compound & space group & case & functional & remark & result \\
\hline
clean MgO(100) & - & reaction Si2Cl6 → SiCl3* + SiCl3* (dissociative adsorption; SiCl3 = trichlorosilyl), cell cross-section 1.41 nm² parallel to the surface & HSE06-D3(BJ)//r²SCAN+rVV10 & not checked against measurements & energy of the product relative to the separated reactants -2.08 eV \\
reaction SiH$_3$CH$_3$* → CH$_3$* + SiH$_3$* on Si-terminated tetragonal MoSi$_2$(112) precovered with 6.5 Br per nm² & - & 1.24 nm² of surface per periodic cell & harmonic transition-state theory on optB88-vdW//rev-vdW-DF2 & the same calculation in rev-vdW-DF2 missed its lab check on clean surfaces' barriers; the layer has a lower arrangement that the search missed; the surface itself rearranges; the layer rearranges into a higher form than its reference, and a lower one may exist & log10 γ (reaction probability per gas-phase collision with the surface, no blocking by the layer, 300 °C) -23.1 \\
MoBr$_4$ on the Si-terminated (110) surface of Mo$_3$Si precovered with 7.4 Cl/nm² & - & 1.35 nm² of surface per periodic cell & optB88-vdW//rev-vdW-DF2 & the same calculation in rev-vdW-DF2 missed its lab check on clean surfaces; the layer rearranges into a higher form than its reference, and a lower one may exist; it may split as it lands; it binds differently on the clean surface & change in adsorption energy relative to the clean surface (positive = weaker binding) 2.49 eV \\
the reaction Sc(cyclo[CCHCHCHCH])(Cp)* → Sc(Cp)* + cyclo[CCHCHCHCH]* on Sc/Si-terminated ScSi(010) (axes c < a < b) & - & - & r²SCAN+rVV10//rev-vdW-DF2 & this method puts whole depositions too far uphill & ΔE$_{rxn}$ (species adsorbed separately) 1.58 eV \\
gaseous SnF3(OH) & - & name: trifluoro(hydroxo)tin & binary-encounter-Bethe (BEB) theory on Hartree-Fock orbitals with an ωB97M-V threshold & this method missed its lab check & peak electron-impact total ionization cross section (TICS) 7.07 Å² \\
Ir(CH$_2$CHCH$_2$)$_3$* dissociation to Ir(CH$_2$CHCH$_2$)$_2$(CH$_2$CCH$_2$)* + H* on CO/Ir(211) with 7.7 CO species/nm² & - & 1.82 nm² of surface per periodic cell & harmonic transition-state theory on rev-vdW-DF2 & this method missed its lab check on clean surfaces' barriers; any barrier to entering the layer is left out; may be too fast, as any rise to the separated fragments isn't counted & log10 γ (reaction probability per gas-phase collision with the surface, no blocking by the layer, 300 °C) 0.0 \\
P42/nmc-phase ZrO$_2$ whose cation sites are 12.5% Y and whose O sites are 3.12% vacant, the vacancies compensating the dopant & - & in-plane cell vectors of the polar phase's (001) plane scaled by 0% biaxial strain, own orientation of lowest energy, one special quasi-random Zr$_{28}$Y$_4$O$_{62}$ cell & DFT (r2SCAN) & not checked against measurements; the tetragonal cell is distorted, and is tetragonal only on average & ε$_∞$ (mean) 4.87 \\
amorphous MgAl2O4 & - & one Ne atom, at one cell's bottleneck, in a ring of 5 Al, 1 Mg and 6 O atoms, centred 1.8 Å from the nearest atom of the undisturbed glass, closest contact Ne to Mg 2.08 Å, at the transition state & r²SCAN+rVV10 & a learned potential made the glass & QTAIM charge of Ne -0.07 e; maximum displacement d$_{max}$ of any glass atom 0.32 Å; glass-network distortion energy ΔE$_{dist}$ 0.57 eV \\
hexagonal La$_2$O$_3$(0001), initially bare, with 5.8 O per nm² each replaced by 2 Cl & - & reaction O(surface) + 2 HCl(g) → 2 Cl(surface) + H2O(g), simulation cell with a 1.20 nm² cross-section parallel to the surface & r²SCAN+rVV10 & not checked against measurements; a rebuilt layer, which a real surface needn't reach & average reaction energy from zero to this coverage -2.91 eV; ΔE$_r$ averaged over the coverage interval starting at 3.3 nm⁻² and ending at this coverage -2.71 eV \\
a Ge dangling bond (backed by two Ge and one Si) near the interface of SiO2 on relaxed Si0.25Ge0.75(001) & - & 0.5 Å into the Si0.25Ge0.75 from interface 2, total charge 0, reaction: Ge• + HCl → Ge-Cl + H & hybrid DFT (HSE06) & one path at one site in one model; the released atom ends up bonded, not free; an end point may not be fully relaxed; more than one step, with one saddle converged; the path dips below its start; the reactants have a lower arrangement; not checked against measurements & ΔE‡ (forward) 0.24 eV \\
Ni$_2$Si & Pnma & Nb impurity, element-rich limits at μ$_i$ = μ$_i$(pure element) or where a vacancy formation energy reaches zero, other compounds neglected & DFT (r2SCAN) & this method missed its lab check & activation energy for Ni-vacancy-mediated diffusion at equilibrium under Ni-rich conditions, referenced to the most stable site 3.44 eV; equilibrium E$_a$ for Ni-vacancy-assisted diffusion from the ground-state site, Si-rich 1.93 eV \\
gaseous Hf(MeCp)(NMe2) & - & name: (dimethylamido)(methylcyclopentadienyl)hafnium & binary-encounter-Bethe (BEB) theory on G0W0 levels//ωB97X-D3(BJ) & not checked against measurements; a ground state's spin is unsure; spin-contaminated & total electron-impact ionization cross section at 8 eV 1.34 Å²; total electron-impact ionization cross section at 10 eV 3.14 Å²; total electron-impact ionization cross section at 12 eV 5.12 Å²; total electron-impact ionization cross section at 15 eV 8.51 Å²; total electron-impact ionization cross section at 20 eV 15.0 Å²; total electron-impact ionization cross section at 30 eV 23.6 Å² \\
anatase TiO2 & I41/amd & Al on Ti's site next to N on O's site, charge +1, spin 1/2, about Cs symmetry, nucleus: Al with 4 O at 1.77 to 1.89 Å and 1 N at 1.88 Å, part of the defect, 1.88 Å from the atom with the most spin & PBEsol on HSE06 geometries & the isotropic part lacks core polarization & isotropic ²⁷Al HFCC -19.6 MHz; ²⁷Al dipolar hyperfine coupling b (A$_∥$ = a$_{iso}$ + 2b) 0.77 MHz \\
bilayer of GaSe-type GaInSe2 (Se-Ga-In-Se from the bottom) sliding from AbbA BaaB to AbbA CbbC stacking & - & stacking order: bottom → top, anions: uppercase & r²SCAN+rVV10 & not checked against measurements; rough, as the fitted sliding curve is poor & ΔE$_{slide}$ out of AbbA BaaB stacking 16.13 meV per unit cell; sliding barrier per area (out of AbbA BaaB stacking) 1.242 meV/Å²; ΔE$_{slide}$ from AbbA CbbC stacking 14.51 meV per unit cell \\
β-Si3N4(0001) with 6.0 NH2 and 6.0 NH per nm² & - & loss peak (mostly the antisymmetric C-H stretch of CH3 bonded to C) in the infrared difference spectrum (after less before, reacting groups only, field normal to the surface, 20 cm-1 line width) of the step N-Hf(NH2)(NEtMe)2* + NH3 → N-Hf(NH2)2(NEtMe)* + HNEtMe (earlier: Hf(NEtMe)4 binds at N-H and loses NEtMe as HNEtMe, then NH3 replaces the grafted group's NEtMe with NH2, releasing HNEtMe), 1.5 nm² cell & r²SCAN+rVV10 & not checked against measurements; the product may have lower forms & IR intensity loss per cell (equivalent single line of the same peak height) 22 km/mol \\
amorphous indium-zinc oxide (2:1 In:Zn) & - & O atom (bonded to 2 In and 2 Zn; 3.28 Å from the defect) at an O vacancy holding one H (charge +1; as H on metal; the missing O was bonded to 1 In and 2 Zn; nearest metals Zn at 1.9 Å, In at 1.9 Å, Zn at 2.4 Å, In at 3.4 Å and In at 3.5 Å) & HSE06 on r²SCAN geometries & such values missed their lab check; a learned potential made the glass & ¹⁷O quadrupole coupling constant (C_Q) 5.84 MHz \\